[DFT-r2SCAN] InRuCa4 (C2/c): DOS at the Fermi level = 0.42 per eV per atom